Computed values

Compound	Space group	Case	Functional	Share of O p at the bottom of a free layer's empty states [%]
boron oxyfluoride (BOF)	Pmn2_1	orbitals: B F O	r2SCAN+D4	1